First-principles data

r2SCAN predicts that Ti2NbRu [P4/mmm] has an absorption cross section per unit volume of a small sphere in water from 400 to 700 nm of 9.6 μm²/μm³ and an absorption cross section per unit volume of a small sphere in water from 700 to 1350 nm of 4.3 μm²/μm³.
r²SCAN shifted to the HSE06 gap gives KNa3TcO5 [C2/m] a long-wavelength refractive index of 1.88, a high-frequency dielectric constant ε∞ of 3.54, a n(589 nm) of 1.89, a long-wavelength refractive-index anisotropy of 0.207, a birefringence at a wavelength of 589 nm of 0.312 and a lowest photon energy with direct absorption coefficient α_dir ≥ 1 μm⁻¹ of 1.88 eV.
r²SCAN+rVV10 gives Sr3La3ScTe8 [R-3m] an orbital-resolved DOS at EF for Sr 4d (eV⁻¹ per Sr atom) of 0.32, an orbital-resolved DOS at EF for La 5d (eV⁻¹ per La atom) of 0.95, an orbital-resolved DOS at EF for La 4f (eV⁻¹ per La atom) of 0.11, an orbital-resolved DOS at EF for Sc 3d (eV⁻¹ per Sc atom) of 0.79, an orbital-resolved DOS at EF for Te 5s (eV⁻¹ per Te atom) of 0.002 and an orbital-resolved DOS at EF for Te 5p (eV⁻¹ per Te atom) of 0.047.
r2SCAN predicts that RbAgAc2F8 [Pmmm] has a distance to the convex hull of 67 meV per atom, a cohesive energy (E_coh) of 5.15 eV per atom, a mass density of 6.06 g cm⁻³ and an energy of formation including the spin-orbit interaction of -3.667 eV per atom.
r2SCAN predicts that Nd2Ta2O7Cl2 [C2/m] has a Ta–O nearest-neighbor distance of 1.91 angstrom, a Nd–O nearest-neighbor distance of 2.41 angstrom and a Nd–Cl nearest-neighbor distance of 2.87 angstrom.
r2SCAN predicts that BaGeN2 [I-42d] has a calculated electronic band gap of 2.94 eV.
r2SCAN gives Mg3Ni4In2 [P-3m1] an intensity reflection coefficient at 450 nm of 43 %, an intensity reflection coefficient at 550 nm of 40 %, an intensity reflection coefficient at 633 nm of 46 % and an intensity reflection coefficient at 650 nm of 49 %.
r2SCAN gives Mg3ZrCu4 [R-3m] a mean Bader charge on magnesium atoms of 1.56 e, a mean Bader charge on zirconium atoms of 1.35 e and a mean Bader charge on copper atoms of -1.50 e.
r²SCAN shifted to the HSE06 gap gives CdZn(SeCN)4 [I-4] a long-wavelength refractive index of 1.94, a high-frequency dielectric constant ε∞ of 3.78, a n(589 nm) of 2.01, a long-wavelength refractive-index anisotropy of 0.088, a birefringence at a wavelength of 589 nm of 0.105 and a constringence of 19.
r2SCAN predicts that Gd6UO12 [R-3] has an absolute local spin moment on Gd including SOC of 6.81 μ_B.
r²SCAN+U+rVV10 gives Na2CuMnI6 [R3] a Cu–I nearest-neighbor distance of 2.51 angstrom, a Mn–I nearest-neighbor distance of 2.78 angstrom and a Na–I nearest-neighbor distance of 3.06 angstrom.
HSE06 predicts that NbVCo2Si2 [Pm] has a calculated smallest direct band-gap energy Eg,dir of 1.51 eV and a calculated SOC-corrected band gap of 1.44 eV.
r²SCAN+rVV10 gives C10H22Cl2CuN2 [C2] a magnitude of CQ(Cu) of 16.2 MHz, a highest NQR transition frequency for Cu of 8.17 MHz, a principal EFG component Vzz at the Cl site of 13.3 ×10²¹ V/m², an asymmetry parameter of the electric field gradient at Cl of 0.34, a magnitude of CQ(Cl) of 26.3 MHz and a highest NQR transition frequency for Cl of 13.4 MHz.
r2SCAN gives La2MnZrS6 [P2_1/c] a V/N of 22.7 Å3/atom.
r²SCAN+U predicts that NiAu2GaO6 [C2/c] has a shear modulus of 66.5 GPa, a modulus of elasticity of 175 GPa, a ν of 0.32, a mass density of 9.12 g cm⁻³, a bulk modulus B of 144 GPa and an elastic anisotropy (universal index) of 2.8.
r2SCAN predicts that Ca5Cu3 [P4/mmm] has an unscreened Drude plasma frequency ħω_p of 4.66 eV, an energy of the lowest plasmon mode of 10.16 eV, a localized surface plasmon resonance quality factor −ε1/ε2 at 633 nm of 1.7, a solar energy absorption of an opaque layer of 30 %, a daylight transmittance of a 10 nm film of 58 % and a hyperbolic bandwidth of 0.00 eV.
r2SCAN predicts that Y2ScRuGa3Ge2 [Amm2] has a V/N of 18.9 Å3/atom.
r²SCAN+rVV10 gives C13H8AgF3N4O3S2 [P-1] a stiffness matrix element C44 of 9.8 GPa, a stiffness matrix element C55 of 20.7 GPa, a stiffness matrix element C66 of 22.7 GPa, a stiffness matrix element C14 of 13.5 GPa, a stiffness matrix element C15 of -32.3 GPa and a stiffness matrix element C16 of -36.8 GPa.
r2SCAN predicts that NiRh4In5 [P4/mmm] has a hyperbolic bandwidth of 0.00 eV and an average interband dielectric loss factor ε″ over the 800–2500 nm band of 25.
r2SCAN gives Tl2Ra3O6 [I4/mmm] an interband imaginary permittivity ε″ at 0.5 eV of 0.22, an interband imaginary permittivity ε″ at 0.75 eV of 0.30, an interband imaginary permittivity ε″ at 1 eV of 1.8, an interband imaginary permittivity ε″ at 1.25 eV of 2.3, an interband imaginary permittivity ε″ at 1.5 eV of 2.3 and an interband imaginary permittivity ε″ at 2 eV of 2.4.
r²SCAN+U predicts that Cs2CuPu3O12 [P-1] has a total magnetic moment per atom of 0.28 μB per atom.
GW (G0W0@r²SCAN) gives Zn3O(SO4)2 [P2_1/m] a calculated electronic band gap of 6.84 eV.
r2SCAN gives Y2Pd4Ga3 [Cmce] a mean Bader charge on yttrium atoms of 1.74 e, a mean Bader charge on palladium atoms of -0.97 e and a mean Bader charge on gallium atoms of 0.13 e.
r2SCAN gives La2Au4Zn3Al [P-4m2] an intensity reflection coefficient at 450 nm of 60 %, an intensity reflection coefficient at 550 nm of 59 %, an intensity reflection coefficient at 633 nm of 65 % and an intensity reflection coefficient at 650 nm of 66 %.
r2SCAN gives UIrSi [Pnma] a highest spin moment in any atom-centred sphere of 1.89 μ_B and an energy by which the best altermagnetic configuration is favored over the best non-altermagnetic one of -79 meV per magnetic atom.
r2SCAN gives YAuGa [C2/m] a real part of the dielectric function at 633 nm of -3.7 and an absorptive part ε2 of the complex permittivity for 633 nm light of 16.
r2SCAN predicts that PtSi4P4 [P1] has a total DOS at the Fermi energy calculated with SOC of 0.008 per eV per atom and a SOC-corrected cohesive energy of 4.43 eV per atom.
r2SCAN predicts that La2Pd2Al [C2/c] has a per-atom electron population of the occupied La(5d) states of 2.1, an occupied La 5d band centre relative to EF of -2.18 eV, a per-atom electron population of the occupied La(4f) states of 0.2, an occupied La 4f band centre relative to EF of -1.96 eV, a per-atom electron population of the occupied Pd(4d) states of 9.2 and an occupied Pd 4d band centre relative to EF of -3.50 eV.
r2SCAN gives AcRuO4Cl [C2/m] an absolute local spin moment on Ru including SOC of 0.76 μ_B and an absolute local spin moment on O including SOC of 0.17 μ_B.
r2SCAN gives WCo2Ni6 [C2/m] a V/N of 11.0 Å3/atom.
r²SCAN+rVV10 predicts that K4InBr4Cl [I4/m] has a mean Bader charge on potassium atoms of 0.84 e, a mean Bader charge on indium atoms of 0.72 e, a mean Bader charge on bromine atoms of -0.81 e and a mean Bader charge on chlorine atoms of -0.83 e.
r2SCAN predicts that Pd5Sb2Te2 [C2/m] has a real part of the dielectric function at 633 nm of -11 and an absorptive part ε2 of the complex permittivity for 633 nm light of 17.